a-SiO2 (4.1 OH/nm²), reaction iPrOH → OiPr* + H* (by O-H scission, opening one of the surface's Si-O bonds; iPrOH = isopropanol), 1.45 nm² cell by ωB97M-V//r²SCAN+rVV10 (remark: r2SCAN+rVV10 missed its lab check on barriers; a higher saddle may lie on the way; a lower path may exist; one patch of a glass that a learned potential made; the slab has a lower form) → reaction barrier from the adsorbed state 1.48 eV, ETS relative to the separated reactants 0.42 eV
Si(110) with a monolayer of H (one on each outermost Si atom), etch step (*Si)(*SiH)2SiCl + HCl(g) → (*Si)(*SiH)SiCl2 + *SiH2 (HCl breaking the Si-Si chain bond), 1.25 nm² cell by HSE06-D3(BJ)//r²SCAN+rVV10 with a CCSD(T) cluster correction (remark: r2SCAN+rVV10 missed its lab check on barriers) → activation energy Ea with respect to the adsorbed reactant state 2.29 eV, TS energy relative to isolated reactants 2.11 eV, reverse activation energy 1.22 eV